First-principles data

amorphous HfO₂ surface with an OH density of 6.7 nm⁻², reaction O-H* + HfCp2Me2 → O-Hf(C5H5)2Me* + CH4 (HfCp2Me2 = bis(cyclopentadienyl)dimethylhafnium) at a full inhibitor layer of aniline (bound by aniline + OH* → C6H6N* + H2O; 4.2 per nm²), less one molecule per cell,, 1.19 nm² cell by r²SCAN+rVV10 (remark: one patch of a glass that a learned potential made) → TS bond length of the reacting H–C pair 1.50 angstrom, TS bond length of the reacting Hf–O pair 2.25 angstrom, TS bond length of the reacting O–H pair 1.11 angstrom, TS bond length of the reacting Hf–C pair 2.57 angstrom
amorphous SiO₂ surface with an OH density of 4.1 nm⁻², reaction O-H* + Ru(EtCp)2 → O-Ru(EtCp)* + EtCpH (Ru(EtCp)2 = bis(ethylcyclopentadienyl)ruthenium) at a full inhibitor layer of acetic acid (bound by AcOH + OH* → C2H3O2* + H2O; 3.4 per nm²), less one molecule per cell,, 1.45 nm² cell by r²SCAN+rVV10 (remark: one patch of a glass that a learned potential made; the slab has a lower form) → TS bond length of the reacting H–C pair 1.15 angstrom, TS bond length of the reacting Ru–O pair 2.86 angstrom, TS bond length of the reacting O–H pair 1.66 angstrom, reacting Ru-C distance at the transition state, shortest of 5 2.18 angstrom, longest reacting Ru–C bond distance in the transition-state structure, of 5 2.39 angstrom
a-Si₃N₄ with 4.3 NH₂/nm² and 4.3 NH/nm², reaction N-H* + MoCp2H2 → N-MoH2(C5H5)* + CpH (MoCp2H2 = bis(cyclopentadienyl)dihydridomolybdenum) at a full inhibitor layer of acetylacetone (enol) (bound by Hacac + NH2* → C5H7O2* + NH3; 3.4 per nm²), less one molecule per cell,, 1.16 nm² cell by r²SCAN+rVV10 (remark: a spectator ligand has slipped on or left its metal; one patch of a glass that a learned potential made; the slab has a lower form) → TS bond length of the reacting H–C pair 2.33 angstrom, TS bond length of the reacting Mo–N pair 2.50 angstrom, TS bond length of the reacting N–H pair 1.49 angstrom, reacting Mo-C distance at the transition state, shortest of 5 2.29 angstrom, longest reacting Mo–C bond distance in the transition-state structure, of 5 2.34 angstrom
hydroxylated (1̄11) surface of monoclinic ZrO₂, with 4.5 bridging OH groups per nm², reaction O-H* + Ru(tmm)(CO)3 → O-Ru(CO)3(tmm·H)* (Ru(tmm)(CO)3 = tricarbonyl(trimethylenemethane)ruthenium) at a full inhibitor layer of bis(dimethylamino)dimethylsilane (bound by SiMe2(NMe2)2 + H* → SiC4H12N* + C2H7N; 2.3 per nm²), less one molecule per cell,, 1.33 nm² cell by r²SCAN+rVV10 → TS bond length of the reacting H–C pair 1.37 angstrom, TS bond length of the reacting Ru–O pair 2.15 angstrom, TS bond length of the reacting O–H pair 1.25 angstrom, TS bond length of the reacting Ru–C pair 3.24 angstrom
amorphous Al₂O₃ surface with an OH density of 7.2 nm⁻², reaction O-H* + Ru(tmm)(CO)3 → O-Ru(CO)3(tmm·H)* (Ru(tmm)(CO)3 = tricarbonyl(trimethylenemethane)ruthenium) at a full inhibitor layer of acetylacetone (enol) (bound by Hacac + OH* → C5H7O2* + H2O; 3.6 per nm²), 1.11 nm² cell by r²SCAN+rVV10 (remark: a surface atom is drawn up, over an unknown barrier; an unconfirmed saddle; one patch of a glass that a learned potential made; the slab has a lower form) → TS bond length of the reacting H–C pair 1.39 angstrom, TS bond length of the reacting Ru–O pair 2.19 angstrom, TS bond length of the reacting O–H pair 1.25 angstrom, TS bond length of the reacting Ru–C pair 3.21 angstrom
dimerized Si(100)-(2×1) slab bearing one OH per dimer along one side of the row and one H per dimer along the other, reaction Si-H* + Ru(EtCp)2 → Si-Ru(EtCp)* + EtCpH (Ru(EtCp)2 = bis(ethylcyclopentadienyl)ruthenium) at a full inhibitor layer of (dimethylamino)trimethylsilane (bound by SiMe3(NMe2) + H* → SiC3H9* + C2H7N; 3.4 per nm²), less one molecule per cell,, 1.18 nm² cell by r²SCAN+rVV10 → TS bond length of the reacting H–C pair 1.54 angstrom, TS bond length of the reacting Ru–Si pair 2.60 angstrom, TS bond length of the reacting Si–H pair 3.25 angstrom, reacting Ru-C distance at the transition state, shortest of 5 2.09 angstrom, longest reacting Ru–C bond distance in the transition-state structure, of 5 2.97 angstrom
amorphous TiO₂ surface with an OH density of 4.1 nm⁻², reaction O-H* + Ru(tmm)(CO)3 → O-Ru(CO)3(tmm·H)* (Ru(tmm)(CO)3 = tricarbonyl(trimethylenemethane)ruthenium) at a full inhibitor layer of butanethiol (bound by BuSH + OH* → C4H9S* + H2O; 2.7 per nm²), 1.46 nm² cell by r²SCAN+rVV10 (remark: a surface atom is drawn up, over an unknown barrier; an unconfirmed saddle; one patch of a glass that a learned potential made) → TS bond length of the reacting H–C pair 1.91 angstrom, TS bond length of the reacting Ru–O pair 2.65 angstrom, TS bond length of the reacting O–H pair 0.99 angstrom, TS bond length of the reacting Ru–C pair 3.11 angstrom
W(110) (clean surface), reaction [C4H9O3P]H* + HfCp2Me2 → [C4H9O3P]Hf(C5H5)2Me* + CH4 (HfCp2Me2 = bis(cyclopentadienyl)dimethylhafnium) at a full inhibitor layer of butylphosphonic acid (bound by BuPO3H2 → PC4H10O3* + ½ H2; 5.4 per nm²), less one molecule per cell,, 1.48 nm² cell by r²SCAN+rVV10 (remark: the reference layer relaxed to a lower form) → TS bond length of the reacting H–C pair 1.09 angstrom, TS bond length of the reacting Hf–O pair 2.84 angstrom, TS bond length of the reacting O–H pair 2.65 angstrom, TS bond length of the reacting Hf–C pair 3.64 angstrom
Ru(0001) (clean surface), reaction [C6H5N]H* + AlEt3 → [C6H5N]AlEt2* + C2H6 (AlEt3 = triethylaluminium) at a full inhibitor layer of aniline (bound by aniline → C6H6N* + ½ H2; 1.9 per nm²), 1.57 nm² cell by r²SCAN+rVV10 → TS bond length of the reacting H–C pair 1.46 angstrom, TS bond length of the reacting Al–N pair 1.91 angstrom, TS bond length of the reacting N–H pair 1.34 angstrom, TS bond length of the reacting Al–C pair 2.15 angstrom
amorphous WO3 with 4.1 OH per nm² (a model of tungsten's native oxide), reaction O-H* + Ru(tmm)(CO)3 → O-Ru(CO)3(tmm·H)* (Ru(tmm)(CO)3 = tricarbonyl(trimethylenemethane)ruthenium) at a full inhibitor layer of (dimethylamino)trimethylsilane (bound by SiMe3(NMe2) + H* → SiC3H9* + C2H7N; 2.7 per nm²), 1.46 nm² cell by r²SCAN+rVV10 (remark: one patch of a glass that a learned potential made) → TS bond length of the reacting H–C pair 1.09 angstrom, TS bond length of the reacting Ru–O pair 2.62 angstrom, TS bond length of the reacting O–H pair 2.49 angstrom, TS bond length of the reacting Ru–C pair 3.04 angstrom
amorphous Ta₂O₅ surface with an OH density of 4.7 nm⁻², reaction O-H* + Ru(EtCp)2 → O-Ru(EtCp)* + EtCpH (Ru(EtCp)2 = bis(ethylcyclopentadienyl)ruthenium) at a full inhibitor layer of trimethoxy(propyl)silane (bound by Si(nPr)(OMe)3 + H* → SiC5H13O2* + CH4O; 1.6 per nm²), 1.27 nm² cell by r²SCAN+rVV10 (remark: an unconfirmed saddle; one patch of a glass that a learned potential made; the slab has a lower form) → TS bond length of the reacting H–C pair 1.10 angstrom, TS bond length of the reacting Ru–O pair 2.85 angstrom, TS bond length of the reacting O–H pair 2.24 angstrom, reacting Ru-C distance at the transition state, shortest of 5 2.16 angstrom, longest reacting Ru–C bond distance in the transition-state structure, of 5 2.55 angstrom